Simulation summary

compound & symmetry & case & functional & result \\
\hline
orthorhombic titanium cobalt phosphide (TiCoP) & Pnma & (010) facet, 7.0 Å thick & DFT (PBEsol) & mean density of states in a window of roughly ±0.2 eV centred on E$_{F}$ 0.909 states/eV per atom \\
orthorhombic intermetallic Nb$_{13}$Pd$_{3}$ & Amm2 & substitutional Mo impurity at the Nb site (site 5 of 7), 1/26 substitution & DFT (PBEsol) & ΔE$_{sub}$ 0.18 eV \\
SrPdTe & P63/mmc & S substituting for Te, 1 in 18 & DFT (r2SCAN) & ΔE$_{sub}$ -0.06 eV \\
rhombohedral CBiO$_{3}$ & R$\bar{3}$m & freestanding sheet, 2-layer stack & DFT-LDA & energy of cleavage 0.34 J m⁻² \\